Calculated properties

Formula  Space group  Method  r2SCAN Rashba fraction of the CBM spin texture [%]  Valley splitting Δ_v of the valence band edge at the r²SCAN level [meV]
ZnTe  R3m  r2SCAN with spin-orbit coupling  0.00  0.000